Compound & Symmetry & Method & Remark & Result \\
\hline
intermetallic NbWV4 & F-43m, No. 216 & MACE-MPA-0 (machine-learned potential) & without LO-TO splitting & ω_max(Γ) 262 1/cm \\
intermetallic Fe8CoNi3 & C2/m, No. 12 & SevenNet-l3i5 (machine-learned potential) & - & Debye temperature from elastic constants 392.6 K \\